DFT results

Crystal & Symmetry & Theory & Formation energy [eV per atom] \\
\hline
Cu₃Si₂GeP₆ & C2 & r²SCAN & -0.17 \\